| compound | symmetry | case | method | calculated bandgap energy [eV] | experiment |
|---|---|---|---|---|---|
| rock-salt CdS | Fm-3m | (110) surface, 13.3 Å film | WC | 0.00 | bulk CdS (phase not stated): band gap 2.43 eV (298 K, direct, bulk value) |